Q: What does DFT (PBEsol) give for ZrGe (Cmcm)?
A: The 300 K nanowire resistivity for a square cross section 8 nm on a side is 43.2 uOhm cm.

Q: What does DFT (PBEsol) give for YbHg3 (#194)?
A: The 300 K nanowire resistivity for a square cross section 8 nm on a side is 30.7 uOhm cm.

Q: What does DFT (PBEsol) give for Sr2PtH4 (I4/mmm)?
A: The 300 K nanowire resistivity for a square cross section 8 nm on a side is 53.5 uOhm cm.

Task: estimate the DFT (PBEsol) result for rock-salt YSe.
Answer: 300 K nanowire resistivity for a square cross section 8 nm on a side 36.8 uOhm cm

Q: What does DFT (PBEsol) give for Sc2IrPd (#225)?
A: The 300 K nanowire resistivity for a square cross section 8 nm on a side is 12.7 uOhm cm.

Q: What does DFT (PBEsol) give for Li3Cu2P2 (#166)?
A: The 300 K nanowire resistivity for a square cross section 8 nm on a side is 22.7 uOhm cm.

Task: estimate the DFT (PBEsol) result for SrNi2Si (#194).
Answer: 300 K nanowire resistivity for a square cross section 8 nm on a side 14.1 uOhm cm

Task: estimate the DFT (PBEsol) result for Ba2CuRhN2 (#47).
Answer: 300 K nanowire resistivity for a square cross section 8 nm on a side 8.0 uOhm cm

Q: What does DFT (PBEsol) give for Ni3HgBiS2 (R-3m)?
A: The 300 K nanowire resistivity for a square cross section 8 nm on a side is 41.8 uOhm cm.

Task: estimate the DFT (PBEsol) result for AlB2-type TaB2 (P6/mmm).
Answer: 300 K nanowire resistivity for a square cross section 8 nm on a side 16.3 uOhm cm

Task: estimate the DFT (PBEsol) result for LiPt3Zn2H (#123).
Answer: 300 K nanowire resistivity for a square cross section 8 nm on a side 12.4 uOhm cm

Q: What does DFT (PBEsol) give for ThBiPo (#129)?
A: The 300 K nanowire resistivity for a square cross section 8 nm on a side is 34.4 uOhm cm.

Q: What does DFT (PBEsol) give for LiThSb (P4/nmm)?
A: The 300 K nanowire resistivity for a square cross section 8 nm on a side is 74.6 uOhm cm.

Task: estimate the DFT (PBEsol) result for Nb2SnSb3 (#42).
Answer: 300 K nanowire resistivity for a square cross section 8 nm on a side 58.2 uOhm cm

Q: What does DFT (PBEsol) give for CaAuSn (#216)?
A: The 300 K nanowire resistivity for a square cross section 8 nm on a side is 48.2 uOhm cm.

Task: estimate the DFT (PBEsol) result for LuPd3 (Pm-3m).
Answer: 300 K nanowire resistivity for a square cross section 8 nm on a side 19.0 uOhm cm

Task: estimate the DFT (PBEsol) result for La3Th (P4/mmm).
Answer: 300 K nanowire resistivity for a square cross section 8 nm on a side 94.3 uOhm cm

Task: estimate the DFT (PBEsol) result for ScPd5H4 (Cmmm).
Answer: 300 K nanowire resistivity for a square cross section 8 nm on a side 40.6 uOhm cm

Task: estimate the DFT (PBEsol) result for L12 YTl3.
Answer: 300 K nanowire resistivity for a square cross section 8 nm on a side 30.6 uOhm cm

Q: What does DFT (PBEsol) give for YAlC (#63)?
A: The 300 K nanowire resistivity for a square cross section 8 nm on a side is 39.7 uOhm cm.

Q: What does DFT (PBEsol) give for TiOsB (#189)?
A: The 300 K nanowire resistivity for a square cross section 8 nm on a side is 41.9 uOhm cm.

Q: What does DFT (PBEsol) give for NiZn (Pmma)?
A: The 300 K nanowire resistivity for a square cross section 8 nm on a side is 16.6 uOhm cm.

Task: estimate the DFT (PBEsol) result for Zr2AsTe2 (R-3m).
Answer: 300 K nanowire resistivity for a square cross section 8 nm on a side 50.5 uOhm cm

Task: estimate the DFT (PBEsol) result for NiAs-type TiAs (#194).
Answer: 300 K nanowire resistivity for a square cross section 8 nm on a side 31.6 uOhm cm

Q: What does DFT (PBEsol) give for Zr2TlN (#194)?
A: The 300 K nanowire resistivity for a square cross section 8 nm on a side is 55.7 uOhm cm.

Q: What does DFT (PBEsol) give for Ti7C (R3m)?
A: The 300 K nanowire resistivity for a square cross section 8 nm on a side is 62.2 uOhm cm.

Task: estimate the DFT (PBEsol) result for Li4Mg2AlSi (#115).
Answer: 300 K nanowire resistivity for a square cross section 8 nm on a side 26.6 uOhm cm and phonon-limited mass resistivity at room temperature 21.0 μΩ cm g/cm³

Q: What does DFT (PBEsol) give for Ta3W2Ir (P-3m1)?
A: The 300 K nanowire resistivity for a square cross section 8 nm on a side is 27.4 uOhm cm.

Task: estimate the DFT (PBEsol) result for MoReB (Fmmm).
Answer: 300 K nanowire resistivity for a square cross section 8 nm on a side 18.2 uOhm cm

Task: estimate the DFT (PBEsol) result for K5Li5Sb2 (#164).
Answer: 300 K nanowire resistivity for a square cross section 8 nm on a side 35.3 uOhm cm

Q: What does DFT (PBEsol) give for ZrTl (P4/mmm)?
A: The 300 K nanowire resistivity for a square cross section 8 nm on a side is 18.5 uOhm cm.

Q: What does DFT (PBEsol) give for WNiP2 (#194)?
A: The 300 K nanowire resistivity for a square cross section 8 nm on a side is 38.6 uOhm cm.